a 6-atom Bi cluster on monolayer MoSe2, lowest flat-lying form by r²SCAN+rVV10 (remark: the flat form isn't level) => shortest Bi-Bi distance within the cluster 2.85 Å, shortest distance to a surface Se atom 3.03 Å, net Bader charge on the cluster 0.30 e, net Hirshfeld spin moment on the cluster 0.2 μB, adhesion energy against the free cluster frozen in this shape (positive if bound) 1.30 eV